Compound	Symmetry	Case	Method	Remark	Result
Al3Sc	Pm-3m	free-standing 1.89 nm thick (111) film, 8 atomic layers	PBEsol on rescaled r²SCAN geometries	-	Fermi-level DOS per atom 0.394 states/(eV atom)
orthorhombic TiSi (titanium monosilicide)	Pnma	randomly placed Si atoms on Ti sites, concentration 6% on the titanium sublattice, 3.1 per 100 sites overall	DFT (PBEsol)	-	Fermi-level DOS per atom 0.40 states/(eV atom)
orthorhombic PtSi (platinum silicide)	Pnma	free-standing 0.46 nm diameter [010] nanowire, Pt₂Si₂ per period, 4 atoms in total	PBEsol + non-self-consistent spin-orbit coupling on rescaled r²SCAN geometries	the relaxation wasn't fully converged; functionals differ widely on its moments; its moments gain little, and may vanish with more k-points	Fermi-level DOS per atom 1.28 states/(eV atom)
hexagonal TaN (tantalum nitride)	P6̄m2	free-standing 1.27 nm thick (10-10) film, 10 atomic planes, top and bottom surfaces differ, upper one terminated by Ta	RPBE on rescaled r²SCAN geometries	a slightly lower magnetic state may exist	Fermi-level DOS per atom 0.369 states/(eV atom)
TiSi2	Cmcm	free-standing 0.55 nm diameter [100] nanowire, 6 atoms per repeat, as Ti2Si4	PBEsol on rescaled r²SCAN geometries	-	Fermi-level DOS per atom 0.657 states/(eV atom)
IrAl	Pm-3m	randomly placed Ir vacancies, 2.8 per 100 lattice sites, or 6% of the Ir sites	r²SCAN on PBEsol geometries	-	Fermi-level DOS per atom 0.15 states/(eV atom)
hexagonal Ru (ruthenium)	P6₃/mmc	free-standing 2.99 nm thick (0001) film, slab of 14 atomic layers, ordered O adlayer (7.9 atoms/nm²) on the top surface	PBEsol on rescaled r²SCAN geometries	a slightly lower magnetic state may exist	Fermi-level DOS normalized per conductor atom 0.905 states/(eV atom)
Al3Ti	I4/mmm	free-standing 0.61 nm diameter [001] nanowire, D022 structure, 16 atoms per repeat, as Al12Ti4	PBEsol on rescaled r²SCAN geometries	partly reconstructed from the ideal cut	Fermi-level DOS per atom 1.21 states/(eV atom)
Ir	Fm-3m	randomly placed interstitial H atoms, 5.8 per 100 lattice sites	r²SCAN on PBEsol geometries	-	Fermi-level DOS per atom 0.82 states/(eV atom)
cubic Mo (molybdenum)	Im3̄m	free-standing 1.78 nm thick (110) film, slab of 8 atomic layers, ordered F adlayer (7.1 atoms/nm²) on the top surface	r2SCAN meta-GGA	-	Fermi-level DOS normalized per conductor atom 0.653 states/(eV atom)
hexagonal TaSi₂ (tantalum disilicide)	P6₂22	randomly placed Si vacancies, concentration 5% on the silicon sublattice, 3.2 per 100 sites overall	r²SCAN on PBEsol geometries	-	Fermi-level DOS per atom 0.29 states/(eV atom)
structurally amorphous PdSi	-	formed by rapid cooling of the melt	DFT (PBEsol)	a learned potential made the glass	g(E_F) 0.33 states/(eV atom); energy above the Pnma crystal 0.190 eV/atom